Computed values

Calculations on P on the Sb site in Al3InSb4 (space group No. 215) (1 in every 16 substituted) with PBEsol (remark: doubtful) yield a substitution energy of -0.46 eV.

Calculations on Mn3S4Zn (space group No. 221) with PET-OMat-S (machine-learned potential) yield a shear modulus (Hill average) of 41.48 GPa, a Young's modulus (Hill average) of 95.29 GPa, a highest zone-centre vibration of the computed cell of 271.6 cm⁻¹, an energy of mixing from MnS and ZnS in the Fm-3m structure of 6.507 meV/atom, a Poisson's ratio (Hill average) of 0.149 and a longitudinal speed of sound in a polycrystal of 4.771 km/s.

Calculations on hcp aluminum with PBEsol yield a density of states within about 0.2 eV of the Fermi level of 0.430 states/eV per atom.

With AM05, we obtain for Zr on the Hf site in CHfNNb (space group No. 160) (7.69% Zr doping) a density of states within about 0.4 eV of the Fermi level of 0.320 states/eV per atom.

With r2SCAN, we obtain for the (11-20) Ge3Si2Sn surface (space group No. 156) (6.0-Å-thick slab passivated with hydrogen) an ionization potential of 4.83 eV.

Calculations on the (001) surface of Mg4Sb2O (space group I4/mmm) (21.6 Å film) with r2SCAN (remark: doubtful: it includes the strain energy of another functional's geometry) yield a surface energy of 0.50 J/m².

With PBEsol, we obtain for Ga on the Si site (site 1 of 2) in alpha-silicon nitride (space group No. 159) (1 in every 12 substituted) a substitution energy of 3.86 eV.

With PET-OMat-S (machine-learned potential), we obtain for the (100) rutile vanadium dioxide surface (11.3 Å thick layer) a surface energy of 1.03 J/m².

Calculations on a 2D sheet of Hf2S3Se3Zr (space group No. 8) (2-layer) with HSE06@PBE yield an electron affinity of 4.72 eV.

Calculations on a neutral P-on-Si antisite in P4Si3 (space group No. 220) (silicon-rich, 28 atoms/cell) with PBEsol (remark: doubtful: it includes the strain energy of another functional's geometry) yield a defect formation energy of 0.55 eV.

With r2SCAN, we obtain for Al6Co2CuNi2Pt (space group No. 25) (remark: doubtful: it includes the strain energy of another functional's geometry) an energy of mixing from Co2Ni3CuAl6 and Co2Pt3CuAl6 in the Pmm2 structure of -7.850 meV/atom.

Calculations on GeN4Si2 (space group No. 6) with PBE0@PBE yield a theoretical widest gap near the Fermi level of 6.073 eV and a theoretical gap between filled and empty levels of 6.073 eV.

Calculations on a neutral H interstitial in ZrWAl6 (space group C2/m) (under +1% of biaxial strain in the (001) plane ({101} on the underlying tetragonal axes), 24-atom cell) with PBE yield a density of states within about 0.4 eV of the Fermi level of 0.313 states/eV per atom.

Calculations on the (10-11) rhombohedral aluminum carbide surface (space group No. 166) (5.8 Å thick layer) with PBEsol (remark: doubtful: it includes the strain energy of another functional's geometry) yield a surface energy of 1.75 J/m².

Calculations on NiSi2 (space group Fm-3m) with LDA yield a lattice constant a of 5.358 Å. When NiSi2 (Fm-3m) is measured, a = 5.416 Å (cubic).

Calculations on AgAu2CuLi4O4 (space group No. 42) with PBEsol yield a mean electron mass of 0.44 electron masses.